| compound | space group | case | method | remark | result | experimental value |
|---|---|---|---|---|---|---|
| AgInSn | Amm2 | - | PBE | doubtful | average DOS within approximately ±0.2 eV of the Fermi level 0.350 states/eV per atom | - |
| rhombohedral InGaSe$_3$ | R3m | two-dimensional crystal, thickness of 3 layers | LDA | - | average DOS within approximately ±0.2 eV of the Fermi level 0.069 states/eV per atom | - |
| Hf2CN | R-3m | (10-10) surface, 4.6 Å film | PBEsol | - | average DOS within approximately ±0.2 eV of the Fermi level 0.506 states/eV per atom | - |
| cubic Co | Fm$\bar{3}$m | (110) face, t$_{film}$ = 3.7 Å | LDA | - | average DOS within approximately ±0.2 eV of the Fermi level 1.597 states/eV per atom; spin polarisation of the electronic states near the Fermi level -80.31 %; maximum local spin moment 1.839 μ_B | - |
| orthorhombic PdSe$_2$ | - | (100) face, t$_{film}$ = 6.3 Å | PBEsol | - | average DOS within approximately ±0.2 eV of the Fermi level 0.300 states/eV per atom | - |
| Zr5C2N3 | C2/m | (100) surface, 10.9 Å film | r2SCAN | - | average DOS within approximately ±0.2 eV of the Fermi level 0.282 states/eV per atom | - |
| cubic TaSTe | F$\bar{4}$3m | (001) face, t$_{film}$ = 5.3 Å | PBE | - | average DOS within approximately ±0.2 eV of the Fermi level 0.497 states/eV per atom | - |
| cubic Mn$_3$Ga | Fm$\bar{3}$m | - | PBEsol | not the ground state | average DOS within approximately ±0.2 eV of the Fermi level 1.329 states/eV per atom; mean carrier speed at the Fermi energy 1.531 10⁵ m/s; spin polarisation of the electronic states near the Fermi level 29.64 %; maximum local spin moment 1.150 μ_B | Mn3Ga (D0_22, I4/mmm): ordered moment 3.29 μB (for Mn, 2b site, total magnitude, tilted 21 deg from c-axis, neutron diffraction) |
| FeB | - | (001)-oriented slab, ~8 Å thick, outermost Fe replaced by Co | PBEsol | - | average DOS within approximately ±0.2 eV of the Fermi level 0.710 states/eV per atom; spin polarisation of the electronic states near the Fermi level -51.26 %; maximum local spin moment 1.744 μ_B | - |
| trigonal Hf$_2$TaC$_3$ | P$\bar{3}$m1 | (10$\bar{1}$0) face, t$_{film}$ = 11.1 Å | PBEsol | - | average DOS within approximately ±0.2 eV of the Fermi level 0.342 states/eV per atom | - |
| NiCu5 | P2/m | (001) surface, 18.7 Å film | PBE | - | average DOS within approximately ±0.2 eV of the Fermi level 0.478 states/eV per atom | - |
| rhombohedral TaGe$_2$Sb | R3m | (11$\bar{2}$0) face, t$_{film}$ = 5.5 Å | PBEsol | - | average DOS within approximately ±0.2 eV of the Fermi level 0.599 states/eV per atom | - |
| orthorhombic IrNiSi$_2$ | Pmn2$_1$ | - | LDA | - | average DOS within approximately ±0.2 eV of the Fermi level 0.175 states/eV per atom | - |
| orthorhombic SbTe$_2$I | Pmma | (001) face, t$_{film}$ = 11.3 Å | PBEsol | - | average DOS within approximately ±0.2 eV of the Fermi level 0.232 states/eV per atom | - |
| NbNi3 | Pmmn | (100) surface, 8.4 Å film | PBEsol | - | average DOS within approximately ±0.2 eV of the Fermi level 0.720 states/eV per atom | - |
| TaB$_2$ | - | (11$\bar{2}$0)-oriented slab, ~9 Å thick, outermost Ta replaced by Mo | PBEsol | - | average DOS within approximately ±0.2 eV of the Fermi level 0.464 states/eV per atom | - |